{"compound": "V₂WSi₆", "space_group": "#21", "method": "PBEsol", "ρ(300 K) [μΩ-cm]": 40.3}
{"compound": "LiAgCu", "space_group": "P3m1", "method": "r2SCAN", "D(E) averaged from about 0.2 eV below to about 0.2 eV above E_F [states/eV per atom]": 0.277, "mean Fermi velocity ⟨v_F⟩ [10⁵ m/s]": 10.81, "ħω_p (directional average) [eV]": 7.803, "bare in-plane plasma frequency ω_p,ab [eV]": 8.689, "c-axis unscreened plasma energy [eV]": 5.630, "direction-averaged ρλ [10⁻¹⁶ Ω m²]": 9.042}
{"compound": "PdSe₂Br₆", "space_group": "#2", "method": "MACE-MPA-0+D3(BJ) (machine-learned potential)", "remark": "without LO-TO splitting", "top zone-centre optical mode [cm^-1]": 265}
{"compound": "Mn₂RhGe", "space_group": "#123", "method": "PET-OMat-S (machine-learned potential)", "bulk modulus B_0 [GPa]": 117}
{"compound": "MgSc₂Cd", "space_group": "#225", "method": "HSE03", "calculated energy gap [eV]": 0.00}
{"compound": "KVF₂Cl₂", "space_group": "#123", "method": "HSE03", "remark": "without LO-TO splitting", "top zone-centre optical mode [cm^-1]": 447}
{"compound": "fluorite-type SrCl₂", "system": "(001)-plane biaxial strain: -1.5%", "method": "GW (G0W0@PBE)", "calculated energy gap [eV]": 7.64, "experiment": "unstrained SrCl2 (Fm-3m): band gap = 7.5 eV"}
{"compound": "CrNi2", "space_group": "Immm", "system": "on the lattice of MoNi2", "method": "r2SCAN", "D(E) averaged from about 0.2 eV below to about 0.2 eV above E_F [states/eV per atom]": 1.032, "mean Fermi velocity ⟨v_F⟩ [10⁵ m/s]": 2.596}
{"compound": "NbVCN", "space_group": "#187", "method": "PET-OMat-S (machine-learned potential)", "atomic volume [Å³ per atom]": 10.4}
{"compound": "HfPtSi", "space_group": "#216", "system": "+2% strain applied along the [001] axis", "method": "HSE06", "calculated energy gap [eV]": 1.75}
{"compound": "Mn₃Ir", "space_group": "#223", "method": "SevenNet-0 (machine-learned potential)", "remark": "not the ground state", "atomic volume [Å³ per atom]": 13.3}
{"compound": "Mg₃Cd₃Se₅Te", "space_group": "#156", "method": "PBEsol", "bulk modulus B_0 [GPa]": 47}